Calculated properties

When Ta$_{3}$WMo$_{2}$ in Cmmm is calculated with r2SCAN, the density of states within about 0.2 eV of the Fermi energy is 0.719 states/eV per atom.
When RhPt2Al3 in P4/mmm is calculated with optB86b-vdW, the density of states within about 0.2 eV of the Fermi energy is 0.393 states/eV per atom.
We ran HSE06 on TaPt$_{3}$Ni(0 0 1) surface in C2/c (8.9 Å thick film) and found that its density of states within about 0.2 eV of the Fermi energy is 0.616 states/eV per atom.
We ran HSE06 on Sc$_{4}$Au$_{2}$AgGa(11-20) surface in R-3m (7.1 Å thick film) and found that its density of states within about 0.2 eV of the Fermi energy is 0.495 states/eV per atom.
When Zr$_{6}$AlAs$_{2}$(10-10) surface in P-62m (12.7 Å thick film) is calculated with HISS, the density of states within about 0.2 eV of the Fermi energy is 0.566 states/eV per atom.
When Ca$_{2}$PtAu in P2$_{1}$/m is calculated with r²SCAN+SOC, the density of states within about 0.2 eV of the Fermi energy is 0.348 states/eV per atom.
When Ti$_{2}$Ni$_{3}$Cu(11-20) surface in P-3m1 (8.3 Å thick film) is calculated with optB86b-vdW, the density of states within about 0.2 eV of the Fermi energy is 0.929 states/eV per atom.
When CaRuRhAs$_{2}$(1 0 0) surface in I-4m2 (4.1 Å thick film) is calculated with MS-B86bl (remark: doubtful), the density of states within about 0.2 eV of the Fermi energy is 0.642 states/eV per atom.